DFT results

Q: What does LDA give for C replacing N (CN) in rock salt scandium nitride (1 in every 16 substituted) (remark: doubtful)?
A: The density of states within about 0.4 eV of the Fermi level is 0.129 states/eV per atom.

Task: estimate the r2SCAN+rVV10 result for Hf<sub>8</sub>N<sub>5</sub> (P-4m2).
Answer: density of states within about 0.4 eV of the Fermi level 0.431 states/eV per atom

Q: What does r²SCAN give for Si7C5Ge2 (P1)?
A: The density of states within about 0.4 eV of the Fermi level is 0.116 states/eV per atom.

Task: estimate the PBE result for vanadium replacing Zr (site 1 of 2) in HfNbZr<sub>2</sub>Ti<sub>2</sub>N<sub>6</sub> (Pm) (1 in every 4 substituted).
Answer: density of states within about 0.4 eV of the Fermi level 0.425 states/eV per atom, spin polarisation near the Fermi level 3.53 %, net spin moment of the cell 1.141 μB and largest spin moment on one atom 1.474 μB

Task: estimate the SCAN result for Ni4GaAl3 (P4/mmm).
Answer: density of states within about 0.4 eV of the Fermi level 0.417 states/eV per atom

Q: What does PBEsol give for Bi replacing Sb (BiSb) in gold diantimonide (Pa-3) (1 in every 16 substituted)?
A: The density of states within about 0.4 eV of the Fermi level is 0.408 states/eV per atom.

Task: estimate the PBE result for Si5C (Imm2).
Answer: density of states within about 0.4 eV of the Fermi level 0.082 states/eV per atom

Q: What does PBEsol give for Mo replacing Ti (MoTi) in MAX-phase Ti<sub>2</sub>CGe (1 in every 16 substituted)?
A: The density of states within about 0.4 eV of the Fermi level is 0.443 states/eV per atom.

Q: What does PBE give for FePtSb (P-62m)?
A: The density of states within about 0.4 eV of the Fermi level is 1.089 states/eV per atom, the spin polarisation near the Fermi level is -59.15 % and the largest spin moment on one atom is 2.646 μB.

Q: What does rSCAN give for As replacing Ge (AsGe) (next to 2 Ge and 2 Sn) in Sn<sub>3</sub>SiGe<sub>2</sub> (Imm2) (with 25% arsenic)?
A: The density of states within about 0.4 eV of the Fermi level is 0.194 states/eV per atom.

Task: estimate the r²SCAN result for Ga replacing Sn (GaSn) in La<sub>5</sub>Sn<sub>3</sub> (P6<sub>3</sub>/mcm) (with 16.7% gallium).
Answer: density of states within about 0.4 eV of the Fermi level 0.913 states/eV per atom

Q: What does PBEsol give for LaCo3Ni2 (Cmmm)?
A: The density of states within about 0.4 eV of the Fermi level is 1.343 states/eV per atom, the spin polarisation near the Fermi level is -63.67 % and the largest spin moment on one atom is 1.415 μB.